1. perovskite BaZrO3 with 2 Y for Zr and 1 O vacancy in 8 formula units, lowest arrangement found, stress-free, space group Pmm2: r2SCAN+rVV10 (remark: not checked against measurements) effective coordination number (ECoN) of Zr 6, maximum displacement of zirconium atoms from their ideal sites 0.04 Å, average distance from Y to its bonded neighbors 2.163 Å, smallest nearest-neighbor distance around Y 2.060 Å, effective coordination number (ECoN) of Y 4.9, maximum displacement of yttrium atoms from their ideal sites 0.08 Å